Calculated properties

formula  system  functional  remark  number of free electrons per dopant atom
GaSb:Sn (F-43m, [Sn] = 1.1×10²¹ cm⁻³, 6.25% of the Ga sublattice)  without spin-orbit coupling, r2SCAN+rVV10 cell size and shape kept as before doping, periodically spaced neutral dopants  r²SCAN  not checked against measurements  1